Formula & Symmetry & Case & Method & ⁶⁹Ga quadrupole coupling constant [MHz] & Voronoi atomic spin population ρ [electrons] & Local s-channel spin population (PAW-sphere projection) [electrons] & Local p-channel spin population (PAW-sphere projection) [electrons] \\
\hline
wurtzite GaN & P63mc & Ir on Ga's site, charge -1, spin 3/2, about C3v symmetry, nucleus: Ga with 4 N at 1.95 Å, 5.25 Å from the atom with the most spin & hybrid DFT (HSE06) & -0.74 & 0.003 & 0.001 & 0.002 \\